r2SCAN predicts that the (10-13) surface of Ti₃MoGa₂ in P-3m1, trigonal has a work function of 4.20 eV.